Calculated properties

According to r2SCAN meta-GGA, NaSbP2S6 (P21) has a quadrupole coupling size (Sb) of 239 MHz and a highest NQR line (Sb) of 71.6 MHz. At the r2SCAN+U level, SrLaMnTiO6 (P2/c) shows a quadrupole coupling size (Ti) of 8.39 MHz and a highest NQR line (Ti) of 1.62 MHz. According to r2SCAN meta-GGA, Hf4CoNiP2 (Pm) has a quadrupole coupling size (Ni) of 10.8 MHz and a highest NQR line (Ni) of 5.93 MHz. At the r2SCAN meta-GGA level, Mn2Pd2PtCu2 (C2/m) shows a quadrupole coupling size (Pd) of 45.3 MHz, a highest NQR line (Pd) of 13.3 MHz, a field gradient Vzz (Cu) of 0.43 ×10²¹ V/m², a field gradient's asymmetry (Cu) of 0.50, a quadrupole coupling size (Cu) of 2.28 MHz and a highest NQR line (Cu) of 1.19 MHz. At the r2SCAN+rVV10 level, Ag3TeS3I (R3m) shows a quadrupole coupling size (S) of 31.4 MHz, a highest NQR line (S) of 16.6 MHz, a field gradient Vzz (I) of -17.6 ×10²¹ V/m², a field gradient's asymmetry (I) of 0.00, a quadrupole coupling size (I) of 293 MHz and a highest NQR line (I) of 87.9 MHz. At the r2SCAN meta-GGA level, CuCrVS4 (Imma) shows a quadrupole coupling size (Cr) of 3.29 MHz, a highest NQR line (Cr) of 1.89 MHz, a field gradient Vzz (V) of -4.01 ×10²¹ V/m², a field gradient's asymmetry (V) of 0.44, a quadrupole coupling size (V) of 5.05 MHz and a highest NQR line (V) of 1.06 MHz. According to r2SCAN meta-GGA, BaSrPdAu (Amm2) has a quadrupole coupling size (Sr) of 14.9 MHz, a highest NQR line (Sr) of 2.45 MHz, a field gradient Vzz (Pd) of -5.57 ×10²¹ V/m², a field gradient's asymmetry (Pd) of 0.38, a quadrupole coupling size (Pd) of 88.8 MHz and a highest NQR line (Pd) of 25.9 MHz. At the r2SCAN meta-GGA level, Mg14ZrGa (Amm2) shows a quadrupole coupling size (Ga) of 35.6 MHz and a highest NQR line (Ga) of 17.8 MHz. At the r2SCAN meta-GGA level, KTi6S8 (P-3) shows a quadrupole coupling size (Ti) of 14.3 MHz and a highest NQR line (Ti) of 2.76 MHz. According to r2SCAN+U, Sr4CoSbO8 (Cmmm) has a quadrupole coupling size (Sb) of 3.13 MHz and a highest NQR line (Sb) of 0.851 MHz. At the r2SCAN meta-GGA level, LaNiAgGe2 (I-4m2) shows a quadrupole coupling size (Ni) of 2.04 MHz, a highest NQR line (Ni) of 1.02 MHz, a field gradient Vzz (Ag) of 0.15 ×10²¹ V/m², a field gradient's asymmetry (Ag) of 0.00, a field gradient Vzz (Ge) of 7.10 ×10²¹ V/m² and a field gradient's asymmetry (Ge) of 0.30. At the r2SCAN meta-GGA level, Zr2MoGe6 (C222) shows a quadrupole coupling size (Mo) of 1.91 MHz and a highest NQR line (Mo) of 0.560 MHz. According to r2SCAN meta-GGA, La2ZnZrO6 (R-3) has a quadrupole coupling size (Zn) of 3.95 MHz, a highest NQR line (Zn) of 1.19 MHz, a field gradient Vzz (Zr) of 4.91 ×10²¹ V/m², a field gradient's asymmetry (Zr) of 0.00, a quadrupole coupling size (Zr) of 20.9 MHz and a highest NQR line (Zr) of 6.27 MHz. At the r2SCAN+rVV10 level, BiSb (Imm2) shows a quadrupole coupling size (Sb) of 65.9 MHz and a highest NQR line (Sb) of 19.4 MHz. At the r2SCAN meta-GGA level, Gd2(SO4)3 (R-3c) shows a quadrupole coupling size (S) of 0.849 MHz and a highest NQR line (S) of 0.425 MHz. At the r2SCAN meta-GGA level, SrZrTiIr2 (I-4m2) shows a quadrupole coupling size (Zr) of 42.2 MHz, a highest NQR line (Zr) of 12.6 MHz, a field gradient Vzz (Ti) of 3.63 ×10²¹ V/m², a field gradient's asymmetry (Ti) of 0.00, a quadrupole coupling size (Ti) of 21.7 MHz and a highest NQR line (Ti) of 4.65 MHz. At the r2SCAN meta-GGA level, Bi6SbO12 (R-3) shows a quadrupole coupling size (Sb) of 25.7 MHz and a highest NQR line (Sb) of 7.71 MHz. At the r2SCAN meta-GGA level, HfZrTiNi3PdAs4 (Pm) shows a quadrupole coupling size (Zr) of 24.0 MHz, a highest NQR line (Zr) of 6.58 MHz, a field gradient Vzz (Ti) of -1.82 ×10²¹ V/m², a field gradient's asymmetry (Ti) of 0.71, a quadrupole coupling size (Ti) of 10.9 MHz and a highest NQR line (Ti) of 2.20 MHz. At the r2SCAN meta-GGA level, TiNbGe2As2 (P4mm) shows a quadrupole coupling size (Nb) of 33.5 MHz, a highest NQR line (Nb) of 5.59 MHz, a field gradient Vzz (Ge) of -12.2 ×10²¹ V/m², a field gradient's asymmetry (Ge) of 0.04, a quadrupole coupling size (Ge) of 57.7 MHz and a highest NQR line (Ge) of 9.62 MHz. At the r2SCAN meta-GGA level, orthorhombic CaZrO3 (Pnma) shows a quadrupole coupling size (Zr) of 10.6 MHz and a highest NQR line (Zr) of 3.05 MHz. At the r2SCAN meta-GGA level, Co2RuGa3 (P4/mmm) shows a quadrupole coupling size (Ru) of 30.1 MHz and a highest NQR line (Ru) of 8.29 MHz. According to r2SCAN meta-GGA, VNiRuGe (I-4m2) has a quadrupole coupling size (Ni) of 3.49 MHz, a highest NQR line (Ni) of 1.74 MHz, a field gradient Vzz (Ru) of -0.32 ×10²¹ V/m², a field gradient's asymmetry (Ru) of 0.00, a quadrupole coupling size (Ru) of 3.56 MHz and a highest NQR line (Ru) of 1.07 MHz. According to r2SCAN+rVV10, SrCaMg2Bi4 (I4mm) has a quadrupole coupling size (Ca) of 0.228 MHz, a highest NQR line (Ca) of 0.049 MHz, a field gradient Vzz (Mg) of 0.09 ×10²¹ V/m², a field gradient's asymmetry (Mg) of 0.93, a quadrupole coupling size (Mg) of 0.412 MHz and a highest NQR line (Mg) of 0.110 MHz. At the r2SCAN+rVV10 level, Na3InU3Se8 (R-3m) shows a quadrupole coupling size (In) of 16.7 MHz and a highest NQR line (In) of 2.79 MHz.